Simulation summary

DFT (r2SCAN) predicts that Ir3WO8 (Immm) has a density ρ of 11.32 g/cm3, a ⟨d$_{NN}$⟩ of 1.961 Å, a lattice parameter along the a axis of 6.296 Å, a b-axis lattice constant of 6.393 Å, a c lattice constant of 6.475 Å and an average distance from the W site to its 6 nearest neighbors of 1.953 Å.